Simulation summary

HSE06 predicts that the (110) surface of La3Au2Si4 (space group C2/m) (7.9 Å film) has a work function of 3.17 eV.
SevenNet-0 (machine-learned potential) gives the S_Se defect (4-fold site) in zirconium diselenide (ZrSe2) (space group No. 29) (1-in-16 replacement) a substitution energy of -0.24 eV.
r2SCAN gives CmCl3 (space group No. 176) a largest spin moment on one atom of 6.779 μB.
HSE06 gives the As_Sn defect (site 3 of 4) in Ni-Au-Sn compound NiAuSn6 (space group No. 12) (1-in-24 replacement) (remark: doubtful: it includes the strain energy of another functional's geometry) a substitution energy of -0.09 eV.
SCAN+rVV10 predicts that a (010) slab of RbTlAu2I4 (rubidium thallium gold iodide) (space group No. 23) (12.8 Å thin film) has a theoretical band gap of 2.84 eV.
HSE06 predicts that the neutral V_Ge defect (site 1 of 2) in HfTiGe2O8 (space group No. 8) (cell size N_atoms = 36) has a mean outward shift of the defect site's first shell of neighbours of 0.109 Å and a largest shift of a host atom of 0.424 Å.
HSE06 predicts that the Cu2HgGeS2Te2(110) surface (space group No. 42) (11.6 Å thin film) has an ionization energy of 5.77 eV.
HSE06 gives Ge substituting for B in Ba4B2N4O (space group Cmce) (1 in 8) a lattice constant a of 16.21 Å, a lattice constant b of 7.301 Å, a lattice constant c of 7.313 Å, a mean distance from the doped site to its 2 nearest neighbours of 1.753 Å and a change in volume per atom of 2.916 %.
PET-OMat-S (machine-learned potential) gives the neutral V_Cr defect in NbCr2Se6 (niobium chromium selenide) (space group No. 12) (27-atom simulation cell, with respect to the elemental phases) (remark: doubtful: it includes the strain energy of another functional's geometry) a formation energy of 2.75 eV.
LDA gives the Au-Ag compound Au3Ag (space group No. 25) a density of states within about 0.4 eV of the Fermi level of 0.281 states/eV per atom.
BEEF-vdW gives a (11-20)-oriented slab of CaZrP2 (calcium zirconium phosphide) (thickness t ≈ 9 Å (ordered-cell indices), Ba substitution at the outermost Ca sites) an ionization energy of 3.45 eV.
PBEsol gives a (110) slab of Mn-Fe-Pd-Ni compound Mn2Fe3Pd3Ni2 (space group No. 99) (7.6 Å thin film) (remark: not the ground state) a density of states within about 0.2 eV of the Fermi level of 0.804 states/eV per atom, a spin polarisation near the Fermi level of -52.87 % and a largest spin moment on one atom of 4.222 μB.
PBEsol gives PdCu4 (space group P42/m) a density of states within about 0.4 eV of the Fermi level of 0.318 states/eV per atom.
PBEsol gives BaIrAs2 (barium iridium arsenide) (space group No. 63) a volume of 22.2 Å³ per atom.
AM05 predicts that the neutral V_Ti defect (next to 6 C) in Ti4C3O (space group No. 166) (cell size N_atoms = 32) has a density of states within about 0.4 eV of the Fermi level of 0.220 states/eV per atom.
HSE06 gives CdSiSbAs (space group No. 24) a shear modulus (Hill average) of 30.37 GPa, a Young's modulus (Hill average) of 77.70 GPa, an energy of mixing from CdSiAs2 and CdSiSb2 in the I-42d structure of 27.19 meV/atom, a Poisson's ratio (Hill average) of 0.279, a longitudinal speed of sound in a polycrystal of 4.372 km/s and a transverse speed of sound in a polycrystal of 2.419 km/s.
DD-RSH-CAM+SOC gives the neutral V_Se defect (site 2 of 3) in Ca4MgSe5 (calcium magnesium selenide) (space group No. 166) (cell size N_atoms = 40) a theoretical widest gap near the Fermi level of 1.674 eV and a theoretical gap between filled and empty levels of 1.421 eV.
LDA gives a 2D sheet of Ge6SnSe8 (space group No. 148) (2 ML) an electron affinity of 4.92 eV.
rMS-RPBEl predicts that a (11-20) slab of CaNiSi2 (calcium nickel silicide) (space group No. 194) (9.6 Å thin film) has a density of states within about 0.2 eV of the Fermi level of 0.406 states/eV per atom.
HSE06+D3 predicts that a 2D sheet of CuC4N2H4Cl2 (space group No. 12) (3 ML) has a theoretical band gap of 2.93 eV.
rVV10 predicts that the neutral V_Sn defect (site 1 of 3) in Sn3GeSSe7 (space group No. 156) (48-atom simulation cell, with respect to the elemental phases) has a formation energy of 2.02 eV.
mBEEF predicts that the Ir_Co defect (11-fold site) in CaCo6As4 (calcium cobalt arsenide) (space group No. 187) (1-in-18 replacement) has a density of states within about 0.4 eV of the Fermi level of 0.644 states/eV per atom.
SevenNet-l3i5 (machine-learned potential) gives the Ni-Pt-Cu compound Ni7PtCu (space group No. 42) a shear modulus (Hill average) of 74.72 GPa, a Young's modulus (Hill average) of 199.8 GPa, a highest zone-centre vibration of the computed cell of 276.7 cm⁻¹, an energy of mixing from Ni8Cu and Pt8Cu in the I4/mmm structure of -32.81 meV/atom, a Poisson's ratio (Hill average) of 0.337 and a longitudinal speed of sound in a polycrystal of 5.311 km/s.
r2SCAN predicts that the (010) surface of Ru2Co3Ni2 (space group Cm) (5.3 Å film) (remark: doubtful) has a work function of 4.61 eV.
HSE06 predicts that the Nb-Co-Rh compound Nb4Co3Rh (space group No. 42) has a density of states within about 0.4 eV of the Fermi level of 0.711 states/eV per atom.
AM05 gives the (11-20) surface of Sr2NiCuP2 (space group P-6m2) (9.9 Å film) (remark: doubtful: it includes the strain energy of another functional's geometry) a surface energy of 1.16 J/m².
PBEsol gives Sr6Au9Ag3Al10Cd2 (space group No. 3) (far configuration) (remark: doubtful: the reference from which the result counts may be unsound) an interaction energy of the pair (negative for attraction) of 0.040 eV.
HSEsol gives Zr5Pb3P (space group P63/mcm) a density of states within about 0.4 eV of the Fermi level of 0.432 states/eV per atom.
PBEsol predicts that a (10-10) slab of Yb3AuIn3Ge2 (ytterbium gold indium germanide) (space group No. 189) (12.6 Å thin film) has a work function of 3.27 eV.
r2SCAN gives a (001) slab of Pd-Al compound Pd5Al2 (space group No. 15) (7.1 Å thin film) a work function of 4.52 eV.
HSE06 gives In2Al6As6BiSb (space group No. 8) a formation energy of -0.40 eV per atom.
HSE06 predicts that the neutral V_Cu defect (site 3 of 3) in Sr2Cu4GeAs3 (space group No. 115) (cell size N_atoms = 30) has a density of states within about 0.4 eV of the Fermi level of 0.269 states/eV per atom.